## TiTaNbC3 in P-3m1, No. 164, P-3m1 ordered phase, 33% dissimilar pairs
WC results
density of states within about 0.4 eV of the Fermi level: 0.315 states/eV per atom

## Nb3P in I-42m, No. 121, keeping the Mo3P lattice
DFT-PBEsol results
density of states within about 0.4 eV of the Fermi level: 0.764 states/eV per atom

## AuCuSn2 in R3, +1% biaxial strain in the (0001) plane
RPBE results
density of states within about 0.4 eV of the Fermi level: 0.398 states/eV per atom
energy relative to the unstrained cell: 1.715 meV/atom
mean in-plane stress, positive in tension: 1.049 GPa

## W3ReSe6Te2 in Pmm2, No. 25
PBE+D3(BJ) results
density of states within about 0.4 eV of the Fermi level: 0.230 states/eV per atom

## TiNbSi4 in Pmma, No. 51, (001) biaxial strain, ε_∥ = -4.5%, ε_⊥ = 0
DFT (LDA) results
density of states within about 0.4 eV of the Fermi level: 0.331 states/eV per atom

## ordered Sb2Se0.5S0.5 in P-3m1, No. 164, keeping the Bi4SeS lattice
r²SCAN+rVV10 results
remark: doubtful
density of states within about 0.4 eV of the Fermi level: 0.441 states/eV per atom

## RuCoNi2Si8 in R3m, No. 160, external pressure of 4 GPa
DFT (r2SCAN) results
density of states within about 0.4 eV of the Fermi level: 0.234 states/eV per atom

## AlBAs2 in Amm2, No. 38
r²SCAN+rVV10 results
density of states within about 0.4 eV of the Fermi level: 0.081 states/eV per atom

## W3HfSe6Te2 in P-6m2, No. 187
rev-vdW-DF2 results
density of states within about 0.4 eV of the Fermi level: 0.189 states/eV per atom

## In5TlBi6 in P-4m2, No. 115
DFT (r2SCAN) results
remark: doubtful
density of states within about 0.4 eV of the Fermi level: 0.285 states/eV per atom

## ordered TaWSe3.5Te0.5 in P1, No. 1, +2.4% strain along the [001] axis, no transverse cell relaxation
rev-vdW-DF2 results
remark: doubtful
density of states within about 0.4 eV of the Fermi level: 0.478 states/eV per atom

## ordered HfS0.25Se1.5Te0.25 in P3m1, No. 156
DFT (r2SCAN) results
density of states within about 0.4 eV of the Fermi level: 0.095 states/eV per atom